{"compound": "silicon lanthanum oxynitride glass (La/(Si+La) = 0.11, N/(N+O) = 0.21)", "method": "r2SCAN+rVV10", "remark": "a learned potential made the glass", "high-frequency dielectric constant": 2.77, "zero-frequency dielectric constant": 6.81}
{"compound": "InSnOx glass (In:Sn = 88:12)", "method": "r2SCAN+rVV10", "remark": "a learned potential made the glass", "Cahill-Pohl minimum thermal conductivity at 300 K [W/(m·K)]": 0.87, "Cahill-Pohl lower limit to the thermal conductivity at high T [W/(m·K)]": 0.97, "longitudinal sound velocity [km s⁻¹]": 4.91, "shear wave speed [km s⁻¹]": 2.44}